Computed values

| Crystal | Symmetry | Case | Functional | Remark | Result |
|---|---|---|---|---|---|
| orthorhombic Al3InPAs2Sb | Amm2 | neutral In_Al (next to 2 As, 2 P and 2 Sb), 32-atom host supercell, chemical potentials taken from the elemental phases | PET-OMat-S (machine-learned potential) | - | formation energy 0.81 eV |
| cubic lithium aluminum tetrafluoride | P-43m | (110) face, t_film = 5.9 Å | vdW-DF-cx | - | calculated band gap 6.75 eV |
| monoclinic Re4S3Se2Te3 | Cm | - | PBE | doubtful: it includes the strain energy of another functional's geometry | formation energy -0.06 eV per atom |
| SnSi3 | R3m | - | WC | - | calculated gap between filled and empty levels 0.082 eV |
| MgH4As2O8 | P-1 | P substituting for As (site 1 of 2), 1 in 4 | HSE06@PBE | - | calculated widest gap near the Fermi level 5.509 eV; calculated gap between filled and empty levels 5.509 eV |
| vacancy-ordered double perovskite cesium hexachloroplatinate(IV) | - | - | LDA | - | hole mass (harmonic mean over directions) 2.921 m_e |
| orthorhombic TiGeO4 | Cmmm | N_O (next to 2 Ge and 1 Ti), dopant: N, 12.5% | r²SCAN | - | lattice constant a 6.414 Å; lattice constant b 6.522 Å; lattice constant c 2.912 Å; mean distance from the doped site to its 3 nearest neighbours 1.986 Å; change in volume per atom 2.267 % |
| chalcopyrite silver gallium ditelluride | - | (110) face, t_film = 4.4 Å | SevenNet-l3i5 (machine-learned potential) | - | surface energy 0.21 J/m² |
| tetragonal YNi2Si2 (yttrium nickel silicide) | I4/mmm | Sb_Si, 1 of 10 replaced | PW91 | doubtful: it includes the strain energy of another functional's geometry | substitution energy 1.11 eV |
| Fe4AsP | P4mm | Zn substituting for As, 25% Zn | r²SCAN | not the ground state | density of states within about 0.4 eV of the Fermi level 0.781 states/eV per atom; spin polarisation near the Fermi level -32.50 %; net spin moment of the cell 35.96 μB; largest spin moment on one atom 2.697 μB |
| In5AlAs6 | P1 | neutral Al-on-As antisite (site 1 of 6), 36-atom cell, from the pure elements | r²SCAN | - | formation energy 3.08 eV |
| YSc2AlN4 | R3m | (11-20) surface, 4.7 Å film | PET-MAD-S 1.6 (machine-learned potential) | - | surface energy 2.50 J/m² |
| Ca-Ag compound CaAg | - | (001) surface slab, ca. 14 Å thick | r²SCAN | - | density of states within about 0.2 eV of the Fermi level 0.595 states/eV per atom |
| NbSiC2 | R3m | (11-20) surface, 6.4 Å film | PBE | - | mean distance to the nearest neighbour 1.896 Å; distance between the film's outermost nuclei 4.854 Å; shortest distance between two atoms 1.807 Å |
| Li3Ag3Sn2 | Pmmm | Zn substituting for Ag (site 1 of 3), 8.33% Zn | PBEsol | - | lattice constant a 4.093 Å; lattice constant b 4.216 Å; lattice constant c 8.045 Å; mean distance from the doped site to its 12 nearest neighbours 2.877 Å; change in volume per atom -0.319 % |
| tetragonal YTeF | P4/nmm | (100) face, t_film = 12.2 Å | LAK | - | electron affinity 3.47 eV |
| tetragonal Ni6AlSi (nickel aluminum silicide) | P4/mmm | - | revTPSS | - | volume 10.6 Å³ per atom |
| indium monoantimonide | - | (110) surface slab, ca. 12 Å thick | PBE | - | electron affinity 3.89 eV |
| monoclinic Hf2TiSe3Te3 | Cm | - | r²SCAN | - | density of states within about 0.2 eV of the Fermi level 0.209 states/eV per atom |
| rhombohedral Li-Sn compound Li5Sn2 | R-3m | (0001) face, t_film = 6.6 Å | PBE | - | work function 2.79 eV |
| FeCl2 | R-3m | sheet, 4 layers | LDA | - | density of states within about 0.2 eV of the Fermi level 0.805 states/eV per atom; spin polarisation near the Fermi level -100 %; largest spin moment on one atom 3.607 μB |
| monoclinic InGaO3 | C2/m | (001) surface, 11.8 Å film | rev-vdW-DF2 | - | electron affinity 6.22 eV |
| trigonal GeSi5 | P3m1 | neutral Li_i, 24 atoms per supercell | PBE | - | largest shift of a host atom 0.091 Å |
| monoclinic ordered AuZn0.5Cd0.5 | P2/m | - | PBEsol | - | volume 17.0 Å³ per atom |
| rhombohedral CoNiSi4 (cobalt nickel silicide) | R-3m | Pt_Co, 1 of 4 replaced | PET-OMat-S (machine-learned potential) | - | substitution energy 0.31 eV |
| FePtNi4 | P3m1 | Li substituting for Ni (next to 9 Ni and 3 Pt), 6.25% Li | PBEsol | - | density of states within about 0.4 eV of the Fermi level 1.196 states/eV per atom; spin polarisation near the Fermi level -52.52 %; net spin moment of the cell 20.39 μB; largest spin moment on one atom 2.524 μB |
| InGa2AlSb4 | Pmm2 | neutral Al-on-Ga antisite (site 1 of 2), under -2.25% of biaxial strain in the (100) plane ({100} on the underlying tetragonal axes), 32-atom cell | PBEsol | - | calculated gap between filled and empty levels 0.164 eV |
| trigonal Si2CGe | P3m1 | - | rev-vdW-DF2 | - | density of states within about 0.4 eV of the Fermi level 0.187 states/eV per atom |
| tetragonal ordered Zr0.75Ti0.25O2 | I-42m | neutral Ti_i, 24-atom host supercell, chemical potentials taken from the elemental phases | r²SCAN | doubtful: it includes the strain energy of another functional's geometry | formation energy 1.56 eV |
| W2Mo2S5Se3 | Cm | In substituting for Mo (next to 5 S and 1 Se), 1 in 4 | PBE+D3(BJ) | - | lattice constant a 25.13 Å; lattice constant b 3.285 Å; lattice constant c 5.664 Å; mean distance from the doped site to its 6 nearest neighbours 2.574 Å; change in volume per atom 3.619 % |
| TiSiC2 | R3m | - | HSE03 | - | calculated band gap 1.87 eV |
| hexagonal aluminium diboride | P6/mmm | (11-20) face, t_film = 9.0 Å | LDA | - | work function 4.99 eV |